Simulation summary

Si$_{3}$N$_{4}$ (amorphous, surface NH$_{2}$: 4.3 nm⁻², surface NH: 4.3 nm⁻²), etch step (*N)3Si(NH2) + HF(g) + HF(g) → (*N)3SiF + HF(g) + NH3(g) (HF replacing NH2, with a second HF as the proton's relay), Si site, reactant r(Si-N) = 1.72, 1.75, 1.77, 1.77 Å, rupture of the 1.72 Å bond, A$_{cell}$ = 1.16 nm² by transition-state theory on rev-vdW-DF2//r²SCAN+rVV10 (remark: r2SCAN+rVV10 missed its lab check on barriers; a higher saddle may lie on the way; a proton is already shared or passed in the adsorbed state; its edge-sharing tetrahedra may be unusually reactive; one patch of a glass that a learned potential made; one site of one small amorphous model; the saddle covers only a later part of the step; the surface is metastable, as it has a lower form) -> base-10 logarithm of the first-order rate constant in s⁻¹ for reaction of the adsorbed reactant at 25 °C -6.4, base-10 logarithm of the first-order rate constant in s⁻¹ for reaction of the adsorbed reactant at 250 °C 2.2, base-10 logarithm of the first-order rate constant in s⁻¹ for reaction of the adsorbed reactant at 600 °C 6.8
AbC CbA-derived PtSSe/SnS$_{2}$ bilayer with the upper PtSSe layer translated by 1/6 of the long diagonal, S-Pt-Se from the bottom, in-plane positions lettered from the bottom up, anions as capitals, layers strained to match, AbC AcB corresponds to 1/3 by r²SCAN+rVV10 (remark: not checked against measurements) -> stacking energy ΔE$_{stack}$ relative to the AbC AcB registry 51.59 meV per unit cell, van der Waals gap (distance between facing atomic planes) 3.405 angstrom, Δφ (electrostatic potential in vacuum, above minus below) 662.8 mV